First-principles data

crystal  symmetry  system  functional  remark  result
CoAl4B2O10  P21/c  -  r2SCAN+U  -  vibrational Helmholtz energy A_vib at 50 K 101 meV per atom; vibrational Helmholtz energy A_vib at 100 K 100 meV per atom; vibrational Helmholtz energy A_vib at 200 K 97 meV per atom; vibrational Helmholtz energy A_vib at 298 K 89 meV per atom; vibrational Helmholtz energy A_vib at 600 K 35 meV per atom; vibrational Helmholtz energy A_vib at 1000 K -88 meV per atom
BaPd2S4  P21/m  electrons  r2SCAN + spin-orbit coupling  The undoped crystal's own electrons and holes change the coefficient by 10 μV/K or more up to 10¹⁸ per cm³ at 900 K, and the second set's often at heavier doping and lower temperature too. Those values hang on the gap, and on giving electrons and holes the same relaxation time. r2SCAN usually makes a gap too narrow. HSE06 gives these bands a gap of 1.78 eV  thermoelectric power at 600 K and a carrier density of 1e+18 cm⁻³ -576 μV K⁻¹; thermoelectric power at 600 K and a carrier density of 1e+19 cm⁻³ -379 μV K⁻¹; thermoelectric power at 600 K and a carrier density of 1e+20 cm⁻³ -190 μV K⁻¹; thermoelectric power at 600 K and a carrier density of 1e+21 cm⁻³ -57 μV K⁻¹
silver zinc gallium sulfide AgZn₂GaS₄  I4̄2m  calculated at 600 K  r2SCAN  -  heat-carrier mean free path (median) 37 nm; median vg (heat carriers) 2.3 km s⁻¹; median heat-carrier lifetime 14 ps
Ta4GaC3  P63/mmc  -  r2SCAN  -  superconducting gap parameter Δ 0.19 meV; relative spread of SC gap values 32 %; λL 60 nm; superconducting coherence length 390 nm; phonon-enhanced Sommerfeld coefficient 7.9 mJ/(K² mol of formula units); spin-summed Fermi-level DOS 0.28 per eV per atom
FeLaTeO₆  P3̄1c  calculated at 600 K  r2SCAN+U  -  heat-carrier mean free path (median) 9.4 nm; median vg (heat carriers) 2.6 km s⁻¹; median heat-carrier lifetime 3.4 ps
Ca2RhHfO6  P21/c  -  r2SCAN  -  avg. on-site spring constant k of Ca 107 N/m; avg. on-site spring constant k of Rh 548 N/m; avg. on-site spring constant k of Hf 315 N/m; avg. on-site spring constant k of O 180 N/m
scandium indium sulfide Sc₃InS₆  R3  calculated at 600 K  r2SCAN  -  lattice thermal conductivity 1.6 W m-1 K-1; isotopically pure lattice thermal conductivity 1.6 W m-1 K-1; lattice thermal conductivity of a polycrystal with 100 nm grains 1.3 W m-1 K-1; phonon thermal diffusivity 0.84 mm²/s; isochoric heat capacity Cv 1.88 MJ/(m³ K); heat-capacity-weighted mean anharmonic linewidth relative to frequency (%) 5.1
Zr-Co-Bi compound ZrCoBi  F4̄3m  -  HSE06  -  ion-clamped dielectric constant 17.2; real part of the refractive index 4.15; optical birefringence 0.000; reflectance R (hν < Eg) 0.374; optical polarizability 11.9 Å³ per formula unit
HgCd4Te5  R3m  -  HSE06 + spin-orbit coupling  -  relaxation-time-normalized electrical conductivity of the undoped crystal at 600 K 0.0018 ×10¹⁸ per Ω m s; relaxation-time-normalized electrical conductivity of the undoped crystal at 900 K 0.036 ×10¹⁸ per Ω m s
MgCdTe2  P3m1  -  r2SCAN  signs depend on the cell's orientation  d33 coefficient for second-harmonic generation -27.0 pm/V; d22 coefficient for second-harmonic generation -14.8 pm/V; d31 coefficient for second-harmonic generation 12.2 pm/V
CrCsP₂O₇  P2₁/c  -  r2SCAN+U  -  specific heat at constant volume at 298 K 0.503 J/g·K
calcium titanium oxide CaTi₂O₄  Cmcm  -  PBEsol+U  without LO-TO splitting  highest optical phonon frequency at Γ 710 cm-1